Within RPBE, Sn at the Σ5 (310)/[001] symmetric tilt GB in body-centred cubic Mo (solute coverage of one atom per 0.78 nm²) (remark: the same calculation in r2SCAN missed its lab check) is found to have a min E_seg vs. substitutional solute in bulk Mo (E_seg < 0: segregation favored) of -0.67 eV.
Ta at the Mo(110)/TiN(001) coincidence interface (A = 0.84 nm² per solute, coincidence lattice of 12:10 surface meshes, azimuthal rotation 26.2°, TiN strained by -1.9% and -4.1%) was studied in RPBE (remark: not checked against measurements; an idealized interface, with no sites tried inside the TiN), where its min E_seg vs. substitutional solute in bulk Mo (E_seg < 0: segregation favored) equals -0.05 eV.